Computed values

DFT-LDA gives monoclinic InAg7S4 (C2/m) a formation energy from the elements of -0.01 eV/atom.
DFT (PBEsol) predicts that rhombohedral Li2SbNbO6 (R3) has a formation energy from the elements of -2.22 eV/atom.
DFT-LDA gives SnSi11 (Cm) (remark: doubtful: it includes the strain energy of another functional's geometry) a formation energy from the elements of 0.06 eV/atom.
DFT (PBEsol) gives rhombohedral ordered ZnS0.5Se0.5 (R3m) (remark: doubtful: it includes the strain energy of another functional's geometry) a formation energy from the elements of -0.72 eV/atom.
DFT (PBEsol) gives trigonal Al3N2P (P3m1) a formation energy from the elements of -0.90 eV/atom.
DFT (PBEsol) predicts that rhombohedral HgMnTe2 (R3m) (remark: not the ground state; doubtful: it includes the strain energy of another functional's geometry) has a formation energy from the elements of 0.01 eV/atom.
PET-MAD-S 1.6 (machine-learned potential) predicts that trigonal B4PAsSb2 (P3m1) has a formation energy from the elements of 0.13 eV/atom.
DFT (PBEsol) gives BiGaO3 (R-3) a formation energy from the elements of -1.56 eV/atom.
DFT (PBEsol) gives orthorhombic BaCaZr2O6 (Pmm2) a formation energy from the elements of -3.31 eV/atom.
DFT (PBE) predicts that cubic Ta4Ni2C (Fd-3m) has a formation energy from the elements of -0.43 eV/atom.
DFT-LDA gives SrSiCO (P3m1) a formation energy from the elements of -0.07 eV/atom.
DFT (PBE) gives CaSrTi2O6 (Fm-3m) a formation energy from the elements of -3.09 eV/atom.
DFT (PBEsol) predicts that tetragonal KLaScTaO6 (P4mm) has a formation energy from the elements of -3.16 eV/atom.
DFT (PBE) predicts that Si3C2Ge (P3m1) has a formation energy from the elements of 0.20 eV/atom.
PET-MAD-S 1.6 (machine-learned potential) predicts that HfSe2 (Pca21) (remark: doubtful: it includes the strain energy of another functional's geometry) has a formation energy from the elements of -1.36 eV/atom.
TPSS predicts that orthorhombic HfVTi2O8 (Cmmm) (remark: doubtful: it includes the strain energy of another functional's geometry) has a formation energy from the elements of -2.95 eV/atom.